HSE06 on r2SCAN geometries predicts that an O atom (bonded to 2 In and 2 Zn; 3.62 Å from the defect) at interstitial H (charge -1; as a hydroxyl; nearest metals Zn at 2.4 Å, Zn at 2.6 Å, In at 2.8 Å, Zn at 3.2 Å and In at 3.3 Å) in reduced-density amorphous InGaZnO4 (ρ = 5.53 g cm⁻³) (remark: such values missed their lab check; a learned potential made the glass; metals trap two of the electrons, and in HSE06 such forms are almost never as stable as charge +1) has a quadrupole coupling C_Q of ¹⁷O of 0.95 MHz.